| compound | symmetry | case | method | result |
|---|---|---|---|---|
| NiCo3La2Si4 | P-4m2 | neutral cobalt monovacancy (site 3 of 3), 30-atom simulation cell | r2SCAN+rVV10 | near-Fermi-level density of states (DOS, window half-width ≈ 0.4 eV) 0.617 states/eV per atom; degree of spin polarisation around E_F 16.65 %; total spin moment per cell 7.334 μB; largest atomic spin magnetic moment 1.208 μB |
| Ta3Ru | Pm-3n | - | HSE06 hybrid DFT | near-Fermi-level density of states (DOS, window half-width ≈ 0.4 eV) 0.473 states/eV per atom |
| Ti4AgIn3 | Fmmm | Al substituting for In (next to 4 Ag and 8 Ti), 1 in 12 | DFT (PBEsol) | near-Fermi-level density of states (DOS, window half-width ≈ 0.4 eV) 1.025 states/eV per atom |
| hafnium disilicide | C2/c | gallium at the silicon position (next to 4 Hf and 4 Si), 1/20 substitution | HSE06 hybrid DFT | near-Fermi-level density of states (DOS, window half-width ≈ 0.4 eV) 0.170 states/eV per atom |
| Cu3Ni | C2/m | neutral interstitial helium, 32-atom simulation cell | HISS | near-Fermi-level density of states (DOS, window half-width ≈ 0.4 eV) 0.225 states/eV per atom |
| V2WGe6 | C222 | - | r2SCAN meta-GGA | near-Fermi-level density of states (DOS, window half-width ≈ 0.4 eV) 0.439 states/eV per atom |
| dizirconium carbide | C2/m | chlorine at the carbon position, 1/12 substitution | r2SCAN meta-GGA | near-Fermi-level density of states (DOS, window half-width ≈ 0.4 eV) 0.598 states/eV per atom |
| In2Au | Fm-3m | yttrium at the indium position, 1/16 substitution | SOGGA | near-Fermi-level density of states (DOS, window half-width ≈ 0.4 eV) 0.348 states/eV per atom |
| Pt7Ta | C2/m | neutral interstitial oxygen, 32-atom simulation cell | r2SCAN meta-GGA | near-Fermi-level density of states (DOS, window half-width ≈ 0.4 eV) 0.714 states/eV per atom |
| Ta2Nb3VN6 | P-6m2 | W substituting for Nb (site 2 of 2), 1 in 12 | MVS | near-Fermi-level density of states (DOS, window half-width ≈ 0.4 eV) 0.205 states/eV per atom |
| Nb8C3N5 | Amm2 | B substituting for C (site 2 of 3), 1 in 6 | r2SCAN meta-GGA | near-Fermi-level density of states (DOS, window half-width ≈ 0.4 eV) 0.466 states/eV per atom |
| Cu3Ni2Ba | Cmcm | - | r2SCAN+rVV10 | near-Fermi-level density of states (DOS, window half-width ≈ 0.4 eV) 0.704 states/eV per atom |
| cubic zirconium trialuminide | - | vanadium at the zirconium position, 1/8 substitution | r2SCAN meta-GGA | near-Fermi-level density of states (DOS, window half-width ≈ 0.4 eV) 0.452 states/eV per atom |
| AgTi4C3 | P63/mmc | copper at the silver position, dopant: Cu, 16.7% | HSE06 hybrid DFT | near-Fermi-level density of states (DOS, window half-width ≈ 0.4 eV) 0.317 states/eV per atom |
| AgRh2Ba4 | I-42d | gold at the silver position, 1/4 substitution | HSE06 hybrid DFT | near-Fermi-level density of states (DOS, window half-width ≈ 0.4 eV) 0.408 states/eV per atom |
| Nb6TaC3N4 | Cm | fluorine at the nitrogen position (site 4 of 4), 1/12 substitution | HSE06 hybrid DFT | near-Fermi-level density of states (DOS, window half-width ≈ 0.4 eV) 0.348 states/eV per atom |
| orthorhombic lanthanum titanium trioxide | Pnma | scandium at the lanthanum position, 1/8 substitution | OFR2 | near-Fermi-level density of states (DOS, window half-width ≈ 0.4 eV) 0.535 states/eV per atom |
| Nb4Ru5Zn | P4/mmm | neutral Zn vacancy, 40-atom cell | r2SCAN+D3(BJ)-ATM | near-Fermi-level density of states (DOS, window half-width ≈ 0.4 eV) 0.908 states/eV per atom |
| InAgSbS4 | Imma | - | DFT (PBEsol) | near-Fermi-level density of states (DOS, window half-width ≈ 0.4 eV) 0.310 states/eV per atom |
| Mo3ZrS7Cl | P1 | long dopant–dopant distance | optB88-vdW | near-Fermi-level density of states (DOS, window half-width ≈ 0.4 eV) 0.383 states/eV per atom |
| Co3Mo3Nb | P-6m2 | - | r2SCAN meta-GGA | near-Fermi-level density of states (DOS, window half-width ≈ 0.4 eV) 0.980 states/eV per atom; Voigt–Reuss–Hill shear modulus 134.1 GPa; aggregate Young's modulus Y (VRH) 344.9 GPa; energy of mixing ΔE_mix (reference states: Mo4Co3 and Nb4Co3, both in space group P6/mmm) -32.02 meV per atom; Poisson's ratio (Hill) 0.286; v_L (polycrystal) 6.740 km/s |
| Y3Ni6Al2 | Im-3m | - | r2SCAN meta-GGA | near-Fermi-level density of states (DOS, window half-width ≈ 0.4 eV) 0.608 states/eV per atom |
| Co4Zn4Pt | Cm | - | mBEEF | near-Fermi-level density of states (DOS, window half-width ≈ 0.4 eV) 0.498 states/eV per atom; degree of spin polarisation around E_F -37.65 %; largest atomic spin magnetic moment 1.707 μB |
| HfZr3TiN5 | I4mm | O substituting for N (next to 1 Hf, 1 Ti and 4 Zr), 20% O | HSE06 hybrid DFT | near-Fermi-level density of states (DOS, window half-width ≈ 0.4 eV) 0.302 states/eV per atom |
| In5Zn2Zr4 | P2/m | - | r2SCAN meta-GGA | near-Fermi-level density of states (DOS, window half-width ≈ 0.4 eV) 0.396 states/eV per atom |
| NiCu3O6 | Cmmm | - | TM | near-Fermi-level density of states (DOS, window half-width ≈ 0.4 eV) 0.496 states/eV per atom; degree of spin polarisation around E_F -0.09 %; largest atomic spin magnetic moment 0.865 μB |
| Si3CGe2 | Cm | neutral carbon monovacancy, 36-atom simulation cell | r2SCAN meta-GGA | near-Fermi-level density of states (DOS, window half-width ≈ 0.4 eV) 0.127 states/eV per atom |
| Nb4TaSr2O9 | P4/mmm | carbon at the oxygen position (next to 2 Ta), 1/18 substitution | DFT (PBEsol) | near-Fermi-level density of states (DOS, window half-width ≈ 0.4 eV) 0.205 states/eV per atom |
| cubic Yb4As3 | - | neutral ytterbium monovacancy, 28-atom simulation cell | r2SCAN meta-GGA | near-Fermi-level density of states (DOS, window half-width ≈ 0.4 eV) 0.658 states/eV per atom |
| Al3RhHf2 | R-3m | iron at the rhodium position, 1/4 substitution | WC | near-Fermi-level density of states (DOS, window half-width ≈ 0.4 eV) 0.801 states/eV per atom; degree of spin polarisation around E_F -3.07 %; total spin moment per cell 1.177 μB; largest atomic spin magnetic moment 1.638 μB |
| Al4RhRu3 | P4/mmm | cadmium at the aluminum position (next to 4 Rh and 4 Ru), 1/16 substitution | r2SCAN meta-GGA | near-Fermi-level density of states (DOS, window half-width ≈ 0.4 eV) 0.590 states/eV per atom |
| Ni6ScGe4 | P-6m2 | - | HSE03 | near-Fermi-level density of states (DOS, window half-width ≈ 0.4 eV) 0.400 states/eV per atom |